Simulation summary

1. TiWS₃Se (space group P3m1), +1.5% biaxial strain in the (0001) plane: PBE+D3(BJ) out-of-plane strain normal to (0001) -0.549 %
2. YScGaN₃ (space group P3m1), +0.75% biaxial strain in the (0001) plane: DFT (PBE) electron band mass 0.38 m0
3. InCuO (space group Cmme): DFT (PBEsol) (remark: doubtful) unit cell dimension b 8.589 angstrom, length of lattice vector c 3.923 angstrom, shortest In–neighbor distance in the first coordination shell 2.321 angstrom, maximum first-shell bond length around indium 2.321 angstrom
4. Mn2HgTe3 (space group I-4m2), spins alternating (100) planes: HSEsol net magnetization 0.0 μB per atom